Computed values

r2SCAN meta-GGA run on SnSiGe4C6 (Cm) finished: formation enthalpy = 0.33 eV per atom
DFT (PBE) run on SrAl2Si2 (P-3m1) finished: formation enthalpy = -0.30 eV per atom
PW91 run on In2GaAl2As5 (Cm) (remark: doubtful: it includes the strain energy of another functional's geometry) finished: formation enthalpy = -0.36 eV per atom
r2SCAN meta-GGA run on Al5Cu4Ni (C2/m) (remark: doubtful: it includes the strain energy of another functional's geometry) finished: formation enthalpy = -0.31 eV per atom
MACE-MPA-0 (machine-learned potential) run on Pb2STe (R-3m) finished: formation enthalpy = -0.47 eV per atom
DFT (PBEsol) run on V4Fe4Bi3Sb (P-43m) finished: formation enthalpy = 0.06 eV per atom
r2SCAN meta-GGA run on Tl2Ti2AsPSe10 (Cm) (remark: doubtful: it includes the strain energy of another functional's geometry) finished: formation enthalpy = -0.63 eV per atom
DFT (PBEsol) run on Zr3Al (Pm-3m) finished: formation enthalpy = -0.32 eV per atom
DFT (PBE) run on CaMoS2Cl (I-4m2) (remark: doubtful: it includes the strain energy of another functional's geometry) finished: formation enthalpy = -1.05 eV per atom
DFT (PBE) run on Hg2SSe (P6_3mc) finished: formation enthalpy = -0.21 eV per atom
DFT (PBEsol) run on HfMoN2 (P-6m2) finished: formation enthalpy = -1.06 eV per atom
PET-OMat-S+D3(BJ) (machine-learned potential) run on Ga4AlSb5 (R3m) finished: formation enthalpy = -0.08 eV per atom
PET-OMat-S (machine-learned potential) run on In2GaAl3Sb6 (Cm) finished: formation enthalpy = -0.12 eV per atom
DFT (PBE) run on Ta4WC5 (I4/m) finished: formation enthalpy = -0.48 eV per atom
PBE+rVV10L run on TaNbP2 (Pc) (remark: doubtful: it includes the strain energy of another functional's geometry) finished: formation enthalpy = -1.01 eV per atom
SevenNet-0 (machine-learned potential) run on Mg2CdZn2O5 (Cm) finished: formation enthalpy = -1.84 eV per atom